crystal & system & method & remark & mean Born effective charge of Ba along a [e] & mean Born effective charge of Ba along b [e] & mean Born effective charge of Ba along c [e] & mean Born effective charge of Hf along a [e] & mean Born effective charge of Hf along b [e] & mean Born effective charge of Hf along c [e] \\
\hline
RP Ba$_3$Hf$_2$O$_7$ & I4/mmm film, (001) orientation, biaxial strain of +2%, a ≤ b along the ideal Ruddlesden-Popper axes & PBEsol on r2SCAN+rVV10 geometries & not checked against measurements; functionals give different space groups & 2.60 & 2.60 & 2.93 & 5.64 & 5.64 & 5.53 \\